Simulation summary

HSE06 hybrid DFT gives a Si dangling bond (backed by two Si and one O) with added O near the interface of HfO2 on Si(001) (0.5 Å into the Si from interface 1, the upper (001) face of Si against HfO2) (remark: one site in one model; the site was built around H, so may be tight; a lower structure may be missing; the passivant also bonds to other atoms; not checked against measurements) an E_b(O) at constant q = -1 (vs. free O atom, E_b > 0 means bound) of 6.74 eV, an E_b vs. free O atom (E_F = E_V of Si, positive if bound) of 5.42 eV, an O detachment energy to a free atom (electron chemical potential at Si midgap, positive if bound) of 6.28 eV and a dissociation energy to release a free O atom with the Fermi level at the CBM of Si (positive if bound) of 6.74 eV.